LDA predicts that orthorhombic Ta2NbGe6 (C222) (remark: doubtful: it includes the strain energy of another functional's geometry) has an energy of mixing ΔE_mix (reference states: TaGe2 and NbGe2, both in space group P6222) of -1.063 meV atom⁻¹.